Task: estimate the MACE-MPA-0 (machine-learned potential) result for AlV<sub>5</sub> (No. 65).
Answer: lowest optical-branch frequency at the BZ center (negative for an imaginary mode) 124.9 1/cm

Q: What does PBEsol give for RuYO<sub>3</sub> (No. 62)?
A: The lowest optical-branch frequency at the BZ center (negative for an imaginary mode) is 80.18 1/cm.